Simulation summary

Crystal, Space group, Case, Functional, RPA adsorption energy of F [eV]
DyCu4Ag, F-43m, "(111) face, sites: 1", "RPA, on RPBE's structures", -1.91
half-Heusler HfRhBi, -, "(100) face, sites: 1", the study of adsorption in the RPA (on RPBE's orbitals and r2SCAN's structures), -1.98
Ca3Zr2O7, Cmc2_1, "(100) face, sites: 1", the study of adsorption in the RPA (on RPBE's orbitals and r2SCAN's structures), 0.50
YPt3Al2, P6_3/mmc, "(0001) face, sites: 1", "RPA, on RPBE's structures", -2.77
tetragonal barium peroxide, I4/mmm, "(001) face, sites: 1", the study of adsorption in the RPA (on RPBE's orbitals and r2SCAN's structures), 0.95
fcc cobalt, -, "(111) face, sites: 1", "RPA, on RPBE's structures", -0.10
Mn3Co4Si, I4/mmm, "(114) surface, sites: 1", "RPA, on RPBE's structures", -0.83